When ordered SnS0.5Te0.5 in Cm, #8 is calculated with HSE06 hybrid DFT, the calculated band gap is 0.00 eV.